Calculated properties

a shorted MIM structure with ruthenium-terminated RuAl(001) plates and a (001)-oriented P4mm PbTiO<sub>3</sub> insulator (16 cation planes thick, ending in TiO2 below and PbO above, CsCl-type RuAl strained to fit the film, abrupt single-domain model, at the top electrode) was studied in RPBE on r²SCAN+rVV10 geometries (remark: the same calculation in r2SCAN+rVV10 missed its lab check; the electrode is strained by up to 8.0%; carriers spilled into the film in r2SCAN+rVV10, so barriers and fields reflect a pinned band edge, not the interface; includes any change in the interface's bonding), where its n-type SBH difference between polarization states (away from minus toward the electrode) equals -0.11 eV.

Within r²SCAN, Cu diffusion along the coincidence interface of Ru(0001) with O-terminated α-quartz SiO2(0001) (matched at 13:4 surface cells, rotated by 13.9°, SiO2 strained by -0.9% and -0.9%) (remark: this method missed its lab check; an idealized interface) is found to have a Cu–V pair migration energy along [2-1-10] (Ru sites) of 2.40 eV, a Cu–V pair migration energy along [01-10] (Ru sites) of 2.40 eV, an E<sub>m</sub> of the Cu interstitial/interstitialcy along [2-1-10] of 0.86 eV and an E<sub>m</sub> of the Cu interstitial/interstitialcy along [01-10] of 0.86 eV.

thermal ALD of Rh on Rh(111) from Rh(EtCp)(CO)2, then H2 (doses: 10 Pa for 2 s then 100 Pa for 10 s, with 5 s purges) was studied in a mean-field microkinetic model on RPBE//rev-vdW-DF2 (worse than guessing on published processes) (remark: this model missed its lab check; the model has no sink for the precursor's carbon, so any that stays limits growth; unlimited, CVD-like growth from an endless supply of gas, with solid C favoured), where its net areal density of Rh atoms added per cycle at 200 °C equals 2.4 atoms/nm².

Mn in place of Ti paired with a vacancy of O at the head-to-tail 90° domain wall on (101) in tetragonal PbTiO3 (charge 0, defect at (0.5, 0.5, 0.5) and (0.5, 0.5, 1) of the non-polar parent's cell, one defect per 89 Å² of wall) was studied in HSE06 on r²SCAN+rVV10 geometries (remark: not checked against measurements), where its trapping energy of the defect at the domain wall, positive if attractive equals 0.095 eV and its absolute domain-to-domain energy difference of the defect equals 0.875 eV.

a shorted capacitor of tetragonal (P4mm) PbZr0.5Ti0.5O3 (001) between Ir(001) electrodes (16 cation planes thick, ending in (Zr,Ti)O2 below and PbO above, ordered alloy, fcc Ir strained to fit the film, abrupt single-domain model, polarized toward the top interface) was studied in PBEsol on r²SCAN+rVV10 geometries (remark: the same calculation in HSE06 missed its lab check), where its Φ<sub>n</sub> (P pointing away from the interface) equals 0.97 eV, its electron barrier Φ<sub>e</sub> at the interface with positive bound polarization charge equals 1.18 eV, its hole SBH at the interface on the tail side of the polarization vector equals 1.42 eV and its hole injection barrier at the electrode to which the polarization points equals 1.21 eV.

Within ωB97X-D3(BJ), gaseous MoCl5(NiPr2)⁺ (doublet, rearranged, cation of: pentachloro(diisopropylamido)molybdenum) (remark: the ion is at best metastable) is found to have a shortest Mo–Cl distance of 2.193 angstrom and a r(Mo-N) of 2.228 angstrom.

Within PBE0-D3(BJ)//ωB97X-D3(BJ), the oxidative addition Pt(CH<sub>3</sub>)<sub>2</sub>(g) + PH<sub>3</sub>(g) → PtH(CH<sub>3</sub>)<sub>2</sub>(PH<sub>2</sub>)(g) (remark: the same calculation in ωB97M-V missed its lab check on activation energies; a lower saddle may exist; strong spin-orbit coupling is left out) is found to have a TS enthalpy relative to isolated reactants (triplet surface, T = 298 K) of 94.7 kJ mol⁻¹.

Ti on Hf's site next to interstitial N in monoclinic HfO2 [P21/c] (charge +2, spin 1/2, about C1 symmetry, nucleus: Hf with 7 O at 2.03 to 2.43 Å, 3.23 Å from the atom with the most spin) was studied in PBEsol on HSE06 geometries, where its N↑ − N↓ in the atom's Voronoi cell equals 0.012 electrons.

Within a mean-field microkinetic model on RPBE//rev-vdW-DF2 (worse than guessing on published processes), thermal ALD of Mo on Mo(110) from MoOCl3, then H2O (doses: 10 Pa for 2 s then 100 Pa for 10 s, with 5 s purges) (remark: this model missed its lab check; saturation is unsure, as dense layers rebuild the surface; no growth of Mo, with solid Mo4O11 favoured; that may be false, as this functional puts deposition too far uphill) is found to have a net areal density of Mo atoms added per cycle at 300 °C of 0.00 atoms/nm².

TaBr<sub>5</sub> adsorbed on a silicon-terminated TaSi<sub>2</sub>(10-12) slab precovered with 6.5 bromine atoms per nm² (1.53 nm² cell) was studied in rev-vdW-DF2 (remark: this method missed its lab check on clean surfaces; an adsorbed state may be short-lived; the clean surface was searched harder than the layer; it binds differently on the clean surface), where its change in adsorption energy relative to the clean surface (positive = weaker binding) equals 1.69 eV.

Within r²SCAN+rVV10, the band of the antisymmetric N-H stretch of weakly hydrogen-bonded NH2 bonded to Hf and Si (the lower in wavenumber of 2 such; one mode per cell) at the reacting site after the step N-HfCl2(NH2)* + NH3 → N-HfCl(NH2)2* + HCl (earlier: HfCl4 binds at N-H and loses Cl as HCl, then NH3 replaces the grafted group's Cl with NH2, releasing HCl) on β-Si<sub>3</sub>N<sub>4</sub>(0001) with 6.0 NH<sub>2</sub>/nm² and 6.0 NH/nm² (1.5 nm² cell) (remark: such values missed their lab check in r2SCAN+rVV10; the product may have lower forms) is found to have a harmonic wavenumber of 3522 cm^-1 and a vibrational wavenumber in the harmonic approximation with hydrogen exchanged for deuterium of 2586 cm^-1.

The reaction PH2C(CH3)3(g) → PHC(CH3)3* + H* (dissociative adsorption; PHC(CH3)3 goes to the Ga atom and H to the Sb atom) at two bonded surface atoms (bare Ga and bare Sb) on clean GaSb (110) (1.58 nm² cell) was studied in transition-state theory on r²SCAN+rVV10 (remark: this method missed its lab check on barriers), where its log10 of the surface reaction rate constant in s⁻¹, starting from the adsorbed state, at 400 °C equals 2.0, its log10 of the surface reaction rate constant in s⁻¹, starting from the adsorbed state, at 550 °C equals 4.0 and its log10 of the surface reaction rate constant in s⁻¹, starting from the adsorbed state, at 700 °C equals 5.5.

the fourth intermediate in the aqueous cleavage of the Si-N bond of Si(NH2)2-NH in the ring Si(NH2)2NH(SiH2NH)3 (a cluster model of silicon nitride) by HF with H3O⁺ (3 further explicit waters, etchant at 1 mol/L, its parts already together, associative path; at this point: adduct) was studied in ωB97M-V/SMD//B3LYP-D4, where its Si-N Wiberg bond order (bond to the leaving group) equals 0.46, its intrinsic atomic orbital (IAO) charge on the Si center equals 1.76 e and its IAO partial charge of the leaving nitrogen atom equals -0.94 e.

Within LAK on r²SCAN geometries, a Zn atom (bonded to 4 O and 1 H; to 4 O without the defect; 1.53 Å from the defect) at an O vacancy holding two H (charge +2; as one H on metal and a hydroxyl; the missing O was bonded to 2 Ga and 2 Zn; nearest metals Zn at 1.5 Å, Ga at 1.9 Å, Zn at 2.2 Å, Ga at 2.3 Å and Ga at 3.3 Å) in amorphous In-Ga-Zn oxide (In:Ga:Zn = 1:3:2) (remark: such values missed their lab check; a learned potential made the glass) is found to have a ⁶⁷Zn quadrupole coupling constant (C_Q) of -19.6 MHz.

A Mg atom occupying a Si lattice site complexed with a Cl atom occupying a C lattice site in 4H-SiC (4H polytype, charge +1, on the C site with 4 Si at 1.89 Å and the Si site with 4 C at 1.89 to 1.90 Å, atom: Mg with 3 C at 2.01 Å and 1 Cl at 2.33 Å, part of the defect) was studied in PBEsol ΔSCF on r²SCAN geometries (remark: such values missed their lab check, which had only other elements; the frozen core may make Mg's shifts 10 to 20% too large), where its Mg 2p binding energy minus that of magnesium substituting for silicon in charge state -2 equals 1.64 eV.

Within LAK on r²SCAN geometries, an O atom (bonded to 5 In; 2.93 Å from the defect) at an O vacancy with one H 2.1 Å away (charge -1; as H on metal; the missing O was bonded to 3 In; the metals nearest to the vacant site are In at 1.6 Å, In at 1.8 Å, In at 2.1 Å, In at 3.6 Å and In at 3.8 Å) in amorphous In2O3 (remark: such values missed their lab check; a learned potential made the glass; it may ionize in a larger cell; metals trap two of the electrons, and in HSE06 such forms are almost never as stable as charge +1) is found to have a ¹⁷O quadrupolar coupling constant C_Q of 1.35 MHz.

An O atom (bonded to 1 In, 2 Ga and 1 Zn; 3.00 Å from the defect) at interstitial H (charge -1; as a hydroxyl; nearest metals Zn at 2.2 Å, In at 2.4 Å, In at 2.6 Å, In at 2.8 Å and Ga at 3.3 Å) in amorphous In-Ga-Zn-O (In:Ga:Zn = 2:3:1) was studied in HSE06 on r²SCAN geometries (remark: such values missed their lab check; a learned potential made the glass; metals trap two of the electrons, and in HSE06 such forms are almost never as stable as charge +1), where its ¹⁷O quadrupolar coupling constant C_Q equals 6.77 MHz.

inward diffusion of O at the Si/Ti-terminated Ti5Si3(0001) surface (the most weakly bound atom of an adsorbed layer of 4.2 O atoms/nm² (2 per cell), with the others left on the surface, from its most stable site on the surface to that up to 2.15 Å deep) was studied in rev-vdW-DF2 + harmonic transition-state theory (remark: not checked against measurements; the saddle leads to a state with another adatom moved), where its log10 of the rate coefficient in 1/s at 200 °C equals 0.1, its log10 of the rate coefficient in 1/s at 300 °C equals 2.3 and its log10 of the rate coefficient in 1/s at 400 °C equals 3.9.

ZnTe (F-43m) at 6.25% Al occupancy of the Zn site (1.1×10²¹ Al atoms per cm³) (periodic array of neutral dopants, at the undoped r2SCAN+rVV10 lattice, no spin-orbit coupling) was studied in LAK on r²SCAN geometries (remark: the same calculation in HSE06 missed its lab check), where its calculated shift in band-gap energy when the undoped host is given as many electrons, balanced by a uniform positive background charge equals -0.010 eV.

A Xe atom (bonded to Pd of the surface) of reacted XeF2 (split into Xe (on Pd) and 2 × F (on Pd)) on bare Pd(111) (coverage 0.95 per nm²) was studied in RPBE ΔSCF on r²SCAN+rVV10 geometries (remark: not checked against measurements; other products may be lower), where its XPS chemical shift of Xe 3d5/2 vs. Xe bonded to 2 F in XeF<sub>2</sub>(g) (adsorbate-free surface work function added) equals -4.72 eV.

Within r²SCAN+rVV10, a single Mn adatom on free-standing pristine monolayer h-BN under 6% biaxial tensile strain (remark: not checked against measurements; assumes that the spin changes freely) is found to have a permeation barrier across the sheet, referenced to the landing site of 2.86 eV.

A Zn atom (bonded to 3 O; to 4 O without the defect; 1.80 Å from the defect) at an O vacancy (charge 0; the missing O was bonded to 4 Zn; nearest metals Zn at 1.6 Å, Zn at 1.7 Å, Zn at 1.8 Å, Zn at 1.8 Å and Ga at 3.5 Å) in amorphous In-Ga-Zn oxide (In:Ga:Zn = 1:1:4) was studied in LAK on r²SCAN geometries (remark: such values missed their lab check; a learned potential made the glass), where its ⁶⁷Zn quadrupole coupling constant (C_Q) equals 9.0 MHz.

The reaction AgI* → Ag vacancy + AgI(g) at a top Ag atom (originally bonded to 4 Cl) on AgCl (100) (1.81 nm² cell) was studied in r²SCAN+rVV10 (remark: not checked against measurements; the whole slab distorted, so it may not be the real surface), where its E<sub>des</sub>(etch product) equals 3.14 eV.

The reaction HBr(g) → HBr(surface, split or whole) on initially clean α-Al<sub>2</sub>O<sub>3</sub>(1-102) surface after adsorption of 4.1 HBr molecules per nm² (1.22 nm² cell) was studied in HSE06//r²SCAN+rVV10 (remark: not checked against measurements), where its coverage-averaged reaction energy, 0 → this coverage equals -1.71 eV and its mean energy change of the reaction on going from 1.6 nm⁻² to this coverage equals -1.68 eV.

Within HSE06-D3(BJ)//r²SCAN+rVV10 with a ωB97M-V cluster correction, the reaction H* + H* → H2(g) (recombinative desorption) at neighbouring atoms of two dimers in one row (Ge-H and Sn-H) on hydrogen-covered germanium (001) 2×1 surface (2.56 nm² cell) (remark: not checked against measurements) is found to have a reaction energy with products at infinite separation of 1.39 eV, a ΔE(ads. products), pre-desorption reaction energy of 1.31 eV and a desorption energy E<sub>des</sub> (gaseous product) of 0.08 eV.

Within r²SCAN, the Ga vacancy complexed with a Zn atom occupying a Ga lattice site in α-GaN (net spin 2 μB at charge -2 and 1 μB at charge -3, in a metastable form at charge -3) (remark: the pair isn't bound at some charges; such barriers missed their lab check, and real ones can be far lower) is found to have a ΔE<sub>b</sub> for e⁻ capture (Marcus), initial charge state -2 of 0.02 eV and a nonradiative hole capture barrier in the Marcus approximation, charge state -3 before capture of 0.96 eV.

The reaction O-H* + O-Al(OH)2* → (O)2Al(OH)* + H2O (condensation; following O-H* + AlMe3 → O-AlMe2* + CH4 and then O-AlMe2* + H2O → O-AlMe(OH)* + CH4 and then O-AlMe(OH)* + H2O → O-Al(OH)2* + CH4; the grafted Al is bonded to one O and one OH of the surface) on SiO<sub>2</sub> (amorphous, OH coverage 4.1 nm⁻²) (1.45 nm² cell) was studied in r²SCAN+rVV10 (remark: not checked against measurements; one patch of a glass that a learned potential made), where its E<sub>a</sub> equals 0.59 eV, its reverse activation barrier E<sub>a</sub>,r with respect to the adsorbed products equals 0.59 eV and its overall barrier E<sub>b</sub> (biggest climb from any state to a downstream state, up to and including desorption) equals 1.59 eV.

the gas-phase reaction PtCl2(CO)2 + CH3SH → Pt(CH3S)Cl(CO)2 + HCl was studied in PBE0-D3(BJ) on a saddle from the learned potential OrbMol-v2 (remark: not checked against measurements; DFT didn't confirm this saddle), where its relative electronic energy ΔE of the singlet TS (separated reactants as zero) equals 29.7 kJ mol⁻¹.

Within PBEsol on rescaled r²SCAN geometries, a freestanding 0.71 nm (001) film of Os-Al compound Os<sub>2</sub>Al<sub>3</sub> [No. 139] (5 atomic layers, both faces Al-terminated and cut 1.26 Å above the next Os layer, 300 K, current along [110]) (remark: not checked against measurements) is found to have a ballistic conductance per unit width G/W of 4.34 G₀/nm, an area-specific ballistic conductance G<sub>bal</sub>/A of 0.476 ×10¹⁵ S/m², a ballistic conductance per unit area relative to bulk of 0.821 and a conductivity normalised by its bulk value at the same constant τ of 1.00.

Within rev-vdW-DF2, AlH(CH3) adsorbed on Al/Sc-terminated Al3Sc(111) precovered with 2.5 (MeCp) per nm² (2.03 nm² cell) (remark: this method missed its lab check on clean surfaces; the surface itself rearranges; may include a further rebuilding of the surface) is found to have a formation energy relative to Al(s) and CH<sub>4</sub>(g) of -0.12 eV.

H abstraction from adsorbed SiHOC(CH<sub>3</sub>)(CHC(CH<sub>3</sub>)(O)) to give adsorbed SiOC(CH<sub>3</sub>)(CHC(CH<sub>3</sub>)(O)) and adsorbed H on the Sc/Si-terminated ScSi(010) surface (axes c < a < b) was studied in optB88-vdW//rev-vdW-DF2 (remark: the same calculation in rev-vdW-DF2 missed its lab check; the barrier may be too low, as DFT didn't follow the whole path), where its activation barrier relative to the adsorbed reactant equals 0.82 eV.

A Si atom occupying a B lattice site complexed with a Si atom occupying a B lattice site in cubic BAs (in its lowest form at each charge) was studied in r²SCAN (remark: not checked against measurements), where its lowest principal elastic dipole moment at charge 0 (positive sign: defect expands the lattice) equals 14.5 eV, its intermediate eigenvalue of the elastic dipole tensor in charge state 0 (positive for lattice expansion) equals 26.1 eV and its largest principal value of the elastic dipole tensor in charge state 0 (positive for lattice expansion) equals 28.2 eV.